Calculated properties

- ordered Ga$_{0.6}$Al$_{0.4}$P$_{0.8}$As$_{0.2}$ [#44], neutral point defect v$_\text{Ga}$ (next to 1 As and 3 P), 30-atom cell: optB88-vdW (remark: doubtful: the moment doesn't fit the electron count, so bands are partly filled on this k-mesh) net spin moment of the cell 1.11 μB, largest spin moment on one atom 0.334 μB
- PdPtGe [P1]: DFT (r2SCAN) lattice constant a 3.623 Å, lattice constant b 6.581 Å, lattice constant c 6.616 Å